Computed values

orthorhombic Ba1 Cu1 La1 Se3 (Pnma, #62); r2SCAN+rVV10 (remark: without LO-TO splitting); top zone-centre optical mode 196 cm⁻¹
orthorhombic Ag1 La1 O3 (Pbcm, #57), electrons as charge carriers; r2SCAN with spin–orbit coupling (remark: The undoped crystal's own electrons and holes change the coefficient by 10 μV/K or more up to 10¹⁸ per cm³ at 900 K, and the second set's often at heavier doping and lower temperature too. Those values hang on the gap, and on giving electrons and holes the same relaxation time. r2SCAN usually makes a gap too narrow. HSE06 gives these bands a gap of 2.71 eV); Seebeck coefficient S at T = 300 K and doping concentration 1e+18 cm⁻³ -713 μV K⁻¹; Seebeck coefficient S at T = 300 K and doping concentration 1e+19 cm⁻³ -515 μV K⁻¹; Seebeck coefficient S at T = 300 K and doping concentration 1e+20 cm⁻³ -318 μV K⁻¹; Seebeck coefficient S at T = 300 K and doping concentration 1e+21 cm⁻³ -134 μV K⁻¹
monoclinic In2 Se3 (Cc, #9), electrons as charge carriers; HSE06 with spin–orbit coupling; maximum S²σ/τ at 300 K 1.5 ×10¹⁰ W/(m K² s); maximum S²σ/τ at 600 K 4.2 ×10¹⁰ W/(m K² s); maximum S²σ/τ at 900 K 7.5 ×10¹⁰ W/(m K² s)
AgAsO3 (C2/m), electrons; r2SCAN with spin–orbit coupling (remark: The undoped crystal's own electrons and holes change the coefficient by 10 μV/K or more up to 10¹⁸ per cm³ at 900 K, and the second set's often at heavier doping and lower temperature too. Those values hang on the gap, and on giving electrons and holes the same relaxation time. r2SCAN usually makes a gap too narrow. HSE06 gives these bands a gap of 1.97 eV); Seebeck coefficient S at T = 300 K and doping concentration 1e+18 cm⁻³ -336 μV K⁻¹; Seebeck coefficient S at T = 300 K and doping concentration 1e+19 cm⁻³ -154 μV K⁻¹; Seebeck coefficient S at T = 300 K and doping concentration 1e+20 cm⁻³ -43 μV K⁻¹